Compound	Case	Theory	Remark	Result
indium zinc oxide (amorphous, 1 In per 5 Zn)	Zn atom (bonded to 4 O; 3.74 Å from the defect) at an O vacancy (charge +2; the missing O was bonded to 1 In and 3 Zn; nearest metals Zn at 2.4 Å, Zn at 2.5 Å, Zn at 2.7 Å, Zn at 3.1 Å and In at 3.1 Å)	LAK on r2SCAN geometries	such values missed their lab check; a learned potential made the glass; includes a lasting rearrangement of the glass	electric quadrupole interaction constant C_Q(⁶⁷Zn) -18.2 MHz
indium zinc oxide (amorphous, 1 In per 3 Zn)	Zn atom (bonded to 4 O; 3.12 Å from the defect) at interstitial H (charge -1; as a hydroxyl; nearest metals Zn at 2.5 Å, Zn at 2.6 Å, Zn at 2.7 Å, Zn at 2.7 Å and In at 2.9 Å)	LAK on r2SCAN geometries	such values missed their lab check; a learned potential made the glass; it may ionize in a larger cell; metals trap two of the electrons, and in HSE06 such forms are almost never as stable as charge +1; includes a lasting rearrangement of the glass	electric quadrupole interaction constant C_Q(⁶⁷Zn) 24.6 MHz
indium zinc oxide (amorphous, 1 In per 2 Zn)	Zn atom (bonded to 3 O and 1 H; to 4 O without the defect; 1.73 Å from the defect) at an O vacancy holding two H (charge 0; as two H on metals; the missing O was bonded to 2 In and 2 Zn; nearest metals In at 2.1 Å, Zn at 2.2 Å, Zn at 2.4 Å, In at 2.8 Å and Zn at 3.0 Å)	HSE06 on r2SCAN geometries	such values missed their lab check; a learned potential made the glass; includes a lasting rearrangement of the glass	electric quadrupole interaction constant C_Q(⁶⁷Zn) -16.0 MHz
amorphous Ga-Zn oxide (Ga:Zn = 1:5)	Zn atom (bonded to 5 O; to 4 O without the defect; 2.41 Å from the defect) at interstitial H (charge -1; as a hydroxyl; nearest metals Zn at 2.4 Å, Zn at 2.5 Å, Zn at 2.6 Å, Zn at 2.6 Å and Zn at 2.8 Å)	LAK on r2SCAN geometries	such values missed their lab check; a learned potential made the glass; it may ionize in a larger cell; metals trap two of the electrons, and in HSE06 such forms are almost never as stable as charge +1; includes a lasting rearrangement of the glass	electric quadrupole interaction constant C_Q(⁶⁷Zn) -16.3 MHz
amorphous InGaZnO4	Zn atom (bonded to 4 O; 3.81 Å from the defect) at an O vacancy holding one H (charge -1; as H on metal; the missing O was bonded to 2 Ga and 1 Zn; nearest metals Ga at 1.4 Å, Zn at 1.9 Å, Ga at 2.3 Å, Ga at 3.0 Å and Zn at 3.4 Å)	HSE06 on r2SCAN geometries	such values missed their lab check; a learned potential made the glass; it may ionize in a larger cell; metals trap two of the electrons, and in HSE06 such forms are almost never as stable as charge +1	electric quadrupole interaction constant C_Q(⁶⁷Zn) 27.9 MHz
a-In–Ga–Zn–O with cation ratio In:Ga:Zn = 1:1:2	Zn atom (bonded to 4 O; 3.82 Å from the defect) at interstitial H (charge +1; as a hydroxyl; nearest metals Zn at 2.4 Å, Zn at 2.6 Å, Zn at 2.8 Å, Ga at 2.9 Å and In at 3.0 Å)	LAK on r2SCAN geometries	such values missed their lab check; a learned potential made the glass; includes a lasting rearrangement of the glass	electric quadrupole interaction constant C_Q(⁶⁷Zn) 20.7 MHz
a-In–Ga–Zn–O with cation ratio In:Ga:Zn = 1:1:4	Zn atom (bonded to 4 O; 3.98 Å from the defect) at an O vacancy holding one H (charge +1; as H on metal; the missing O was bonded to 1 In and 2 Zn; nearest metals Zn at 1.7 Å, Zn at 1.7 Å, Zn at 2.8 Å, In at 3.0 Å and In at 3.3 Å)	DFT (r2SCAN)	such values missed their lab check; a learned potential made the glass; includes a lasting rearrangement of the glass	electric quadrupole interaction constant C_Q(⁶⁷Zn) 23.5 MHz; η (EFG) 0.48
indium zinc oxide (amorphous, 1 In per 1 Zn)	Zn atom (with a share of the trapped electrons; neighbours O at 1.91, 2.00 and 2.09 Å; nearest metal In at 2.51 Å; 3.61 Å from the defect) at interstitial H (charge -1; as a hydroxyl; nearest metals Zn at 2.5 Å, In at 2.6 Å, In at 2.8 Å, Zn at 2.8 Å and In at 3.5 Å)	DFT (r2SCAN)	such values missed their lab check; a learned potential made the glass; it may ionize in a larger cell; metals trap two of the electrons, and in HSE06 such forms are almost never as stable as charge +1; includes a lasting rearrangement of the glass	electric quadrupole interaction constant C_Q(⁶⁷Zn) -21.8 MHz; η (EFG) 0.47
amorphous In-Ga-Zn oxide (In:Ga:Zn = 2:1:3)	Zn atom (bonded to 4 O at 1.92 to 2.32 Å), defect-free, quenched sample 6	r2SCAN with semicore states	such values missed their lab check; a learned potential made the glass	electric quadrupole interaction constant C_Q(⁶⁷Zn) 36.0 MHz
indium zinc oxide (amorphous, 2 In per 1 Zn)	Zn atom (bonded to 4 O; 3.73 Å from the defect) at interstitial H (charge +1; as a hydroxyl; nearest metals Zn at 2.4 Å, In at 2.5 Å, Zn at 2.5 Å, In at 2.9 Å and Zn at 3.1 Å)	LAK on r2SCAN geometries	such values missed their lab check; a learned potential made the glass	electric quadrupole interaction constant C_Q(⁶⁷Zn) 16.9 MHz
a-In–Ga–Zn–O with cation ratio In:Ga:Zn = 1:3:2	Zn atom (bonded to 4 O; to 3 O without the defect; 3.36 Å from the defect) at interstitial H (charge +1; as a hydroxyl; nearest metals Ga at 2.4 Å, Zn at 2.6 Å, Ga at 2.7 Å, Ga at 2.9 Å and Zn at 3.0 Å)	HSE06 on r2SCAN geometries	such values missed their lab check; a learned potential made the glass	electric quadrupole interaction constant C_Q(⁶⁷Zn) -37.9 MHz
amorphous Ga-Zn oxide (Ga:Zn = 1:2)	Zn atom (bonded to 5 O at 1.94 to 2.23 Å), defect-free, quenched sample 4	r2SCAN with semicore states	such values missed their lab check; a learned potential made the glass	electric quadrupole interaction constant C_Q(⁶⁷Zn) 29.7 MHz
a-In–Ga–Zn–O with cation ratio In:Ga:Zn = 1:3:6	Zn atom (bonded to 4 O; 3.85 Å from the defect) at an O vacancy holding two H (charge +2; as one H on metal and a hydroxyl; the missing O was bonded to 2 Ga and 1 Zn; nearest metals Ga at 1.8 Å, Ga at 1.9 Å, Zn at 2.6 Å, Zn at 3.2 Å and Ga at 3.4 Å)	LAK on r2SCAN geometries	such values missed their lab check; a learned potential made the glass	electric quadrupole interaction constant C_Q(⁶⁷Zn) 16.2 MHz
gallium zinc oxide (amorphous, 1 Ga per 1 Zn)	Zn atom (bonded to 5 O at 1.95 to 2.33 Å), quenched sample no. 6, free of defects	r2SCAN with semicore states	such values missed their lab check; a learned potential made the glass	electric quadrupole interaction constant C_Q(⁶⁷Zn) 17.1 MHz
gallium zinc oxide (amorphous, 2 Ga per 1 Zn)	Zn atom (bonded to 4 O; 3.89 Å from the defect) at interstitial H (charge -1; as H on metal; nearest metals Ga at 1.6 Å, Zn at 1.9 Å, Ga at 3.0 Å, Ga at 3.3 Å and Ga at 3.6 Å)	DFT (r2SCAN)	such values missed their lab check; a learned potential made the glass; usually not the lowest form at this charge; includes a lasting rearrangement of the glass; the sign means little, as η is near 1	electric quadrupole interaction constant C_Q(⁶⁷Zn) 12.9 MHz; η (EFG) 0.91